DFT (r2SCAN) gives an O atom (bonded to 1 In and 3 Ga; 3.16 Å from the defect) at an O vacancy (charge 0; the missing O was bonded to 3 In and 1 Ga; nearest metals Ga at 1.6 Å, In at 2.1 Å, In at 2.3 Å, In at 2.6 Å and In at 3.2 Å) in amorphous In-Ga oxide (In:Ga = 1:1) (remark: such values missed their lab check; a learned potential made the glass) a ¹⁷O C_Q of -1.69 MHz and a ηQ of 0.42.
HSE06 on r²SCAN geometries gives an O atom (bonded to 1 In and 2 Zn; 2.63 Å from the defect) at an O vacancy (charge 0; the missing O was bonded to 3 In and 1 Zn; nearest metals Zn at 1.5 Å, In at 2.1 Å, In at 2.1 Å, In at 2.6 Å and In at 3.5 Å) in amorphous In-Ga-Zn oxide (In:Ga:Zn = 2:1:1) (remark: such values missed their lab check; a learned potential made the glass; it may ionize in a larger cell) a ¹⁷O C_Q of 3.56 MHz.
DFT (r2SCAN) predicts that an O atom (bonded to 3 Ga; 2.85 Å from the defect) at interstitial H (charge +1; as a hydroxyl; nearest metals Ga at 2.3 Å, Ga at 2.5 Å, Ga at 2.6 Å, Ga at 3.0 Å and Ga at 3.2 Å) in a-In-Ga-O (cation ratio In:Ga = 1:5) (remark: such values missed their lab check; a learned potential made the glass) has a ¹⁷O C_Q of 5.49 MHz and a ηQ of 0.65.
DFT (r2SCAN) gives an O atom (bonded to 3 In; to 4 In without the defect; 1.73 Å from the defect) at an O vacancy (charge 0; the missing O was bonded to 3 In; nearest metals In at 2.1 Å, In at 2.2 Å, In at 2.8 Å, In at 3.6 Å and In at 3.6 Å) in a-InGaZnO (In:Ga:Zn = 10:1:1) (remark: such values missed their lab check; a learned potential made the glass; it may ionize in a larger cell; includes a lasting rearrangement of the glass) a ¹⁷O C_Q of 4.83 MHz and a ηQ of 0.17.
DFT (r2SCAN) gives an O atom (bonded to 4 In at 2.00 to 2.53 Å) in In2O3 with an amorphous structure (quenched structure 6, no defects) (remark: such values missed their lab check; a learned potential made the glass) a ¹⁷O C_Q of 3.75 MHz and a ηQ of 0.24.
DFT (r2SCAN) predicts that an O atom (bonded to 1 In, 2 Ga and 1 Zn at 1.88 to 2.34 Å) in amorphous In-Ga-Zn oxide (In:Ga:Zn = 1:2:1) (defect-free, quenched sample 8) (remark: such values missed their lab check; a learned potential made the glass) has a ¹⁷O C_Q of 3.52 MHz and a ηQ of 0.83.
HSE06 on r²SCAN geometries gives an O atom (bonded to 2 Ga and 1 Zn; 2.41 Å from the defect) at interstitial H (charge +1; as a hydroxyl; nearest metals Ga at 2.3 Å, Ga at 2.5 Å, Ga at 2.5 Å, Ga at 2.7 Å and Zn at 2.8 Å) in a-Ga-Zn-O (cation ratio Ga:Zn = 2:1) (remark: such values missed their lab check; a learned potential made the glass; includes a lasting rearrangement of the glass) a ¹⁷O C_Q of 5.35 MHz.
LAK on r²SCAN geometries gives an O atom (bonded to 3 In and 1 Ga; 3.83 Å from the defect) at interstitial H (charge +1; as a hydroxyl; nearest metals Ga at 2.4 Å, Ga at 2.4 Å, Ga at 2.4 Å, In at 2.8 Å and In at 2.9 Å) in a-In-Ga-O (cation ratio In:Ga = 2:1) (remark: such values missed their lab check; a learned potential made the glass) a ¹⁷O C_Q of 2.82 MHz.
HSE06 on r²SCAN geometries gives an O atom (bonded to 4 Ga; 2.66 Å from the defect) at interstitial H (charge -1; as H on metal; nearest metals Ga at 1.7 Å, Ga at 1.9 Å, Ga at 2.7 Å, Ga at 3.3 Å and Ga at 3.4 Å) in a-Ga-Zn-O (cation ratio Ga:Zn = 5:1) (remark: such values missed their lab check; a learned potential made the glass; usually not the lowest form at this charge) a ¹⁷O C_Q of -2.90 MHz.
HSE06 on r²SCAN geometries predicts that an O atom (bonded to 3 In; 3.54 Å from the defect) at interstitial H (charge -1; as H on metal; nearest metals Ga at 1.7 Å, In at 1.9 Å, Zn at 2.8 Å, Zn at 2.9 Å and Zn at 3.2 Å) in a-InGaZnO (In:Ga:Zn = 1:1:2) (remark: such values missed their lab check; a learned potential made the glass; usually not the lowest form at this charge) has a ¹⁷O C_Q of 6.12 MHz.
DFT (r2SCAN) predicts that an O atom (bonded to 1 Ga and 2 Zn; 3.53 Å from the defect) at an O vacancy (charge 0; the missing O was bonded to 2 Ga and 2 Zn; nearest metals Ga at 1.2 Å, Ga at 1.6 Å, Zn at 2.4 Å, Zn at 2.4 Å and Zn at 3.4 Å) in a-Ga-Zn-O (cation ratio Ga:Zn = 1:1) (remark: such values missed their lab check; a learned potential made the glass) has a ¹⁷O C_Q of 5.03 MHz and a ηQ of 0.44.
DFT (r2SCAN) predicts that an O atom (bonded to 3 Ga; 3.07 Å from the defect) at an O vacancy (charge 0; the missing O was bonded to 2 In and 1 Ga; nearest metals In at 1.7 Å, In at 1.9 Å, Ga at 2.6 Å, Ga at 3.1 Å and Ga at 3.4 Å) in amorphous In-Ga-Zn oxide (In:Ga:Zn = 3:2:1) (remark: such values missed their lab check; a learned potential made the glass) has a ¹⁷O C_Q of 5.11 MHz and a ηQ of 0.43.